* Mg2N in R-3m, spin-orbit: if heavy: DFT-r2SCAN r2SCAN resistivity of a square wire of width 8 nm at 300 K, including any spin-orbit correction 44.1 micro-ohm cm
* MgTiB4 in Pmmm, spin-orbit: if heavy: DFT-r2SCAN r2SCAN resistivity of a square wire of width 8 nm at 300 K, including any spin-orbit correction 25.2 micro-ohm cm